Calculated properties

[r²SCAN] ZnMg4O5 (space group R-3m, no. 166), +1.6% biaxial strain in the (0001) plane, other dimensions held: mean distance to the nearest neighbour = 2.123 Å, shortest distance from Mg to its first shell of neighbours = 2.111 Å, longest distance from Mg to its first shell of neighbours = 2.127 Å
[r²SCAN] L12 Pt3Ni (space group Pm-3m), +6.75% shear strain between [110] and [001]: mean distance to the nearest neighbour = 2.659 Å, shortest distance from Pt to its first shell of neighbours = 2.659 Å, longest distance from Pt to its first shell of neighbours = 2.789 Å